- SrMgTe2 (space group R-3m): PBEsol static refractive index n(0) averaged over directions 2.725, extraordinary minus ordinary refractive index 0.029
- Ba2MgCdZn2Se6 (space group C2/m): SOGGA calculated electronic band gap 1.77 eV
- ScRuGa (space group Imma): PBEsol density of states within about 0.2 eV of the Fermi energy 0.696 states/eV per atom, Voigt–Reuss–Hill shear modulus 62.23 GPa, Young's modulus (Voigt–Reuss–Hill average) 164.1 GPa, isotropically averaged Drude plasma energy 3.769 eV, orientation-averaged ρλ product 14.07 10⁻¹⁶ Ω m², Hill-averaged Poisson ratio 0.319
- YNbO4 (yttrium niobate) (space group F-43m): r2SCAN+D3(BJ)-ATM (remark: doubtful) hole eff. mass (directional harmonic avg.) 2.348 m_e
- PtZnIn (space group F-43m): PBEsol density of states within about 0.2 eV of the Fermi energy 0.396 states/eV per atom, average electron speed at the Fermi level 10.28 10⁵ m/s, Voigt–Reuss–Hill shear modulus 16.82 GPa, Young's modulus (Voigt–Reuss–Hill average) 48.08 GPa, single-crystal elastic constant C11 133.8 GPa, single-crystal elastic constant C12 103.8 GPa
- CaPb2MoO6 (space group C2/m): HSE06 lowest ω_opt(Γ) (< 0 if imaginary) -50.46 1/cm
- NaAlHfO4 (space group I-4): PBEsol mean atomic volume 16.2 Å³ per atom
- NiSn (space group P6_3/mmc), +0.75% [0001] uniaxial strain: PET-MAD-S 1.6 (machine-learned potential) (remark: without LO-TO splitting) maximum zone-center phonon frequency (no LO-TO splitting) 252 1/cm
- RaCaSe2 (space group R-3m): HSE06 mean atomic volume 32.6 Å³ per atom
- chalcopyrite copper gallium sulfide: HSEsol calculated electronic band gap 2.20 eV [observed: band gap 2.5 eV (chalcopyrite, 298 K, direct)]
- NiMgZn5 (space group P4/mmm): MACE-MPA-0 (machine-learned potential) (remark: without LO-TO splitting) maximum zone-center phonon frequency (no LO-TO splitting) 231 1/cm
- MgZn2SeTe2 (space group Imm2), +6.75% shear deformation between [100] and [010]: PET-OMat-S (machine-learned potential) strain energy per atom 5.022 meV atom⁻¹, shear stress 0.838 GPa